Simulation summary

PBEsol on rescaled r²SCAN geometries gives the Ta_Cu + O_i defect complex in Cu (copper) (Fm-3m, cubic) (cell with 108 lattice sites, defect–defect distance 1.91 Å, 4 bridging host atoms, O 5-fold coordinated to Cu) (remark: not checked against measurements) a binding energy (positive if they attract) of 0.993 eV.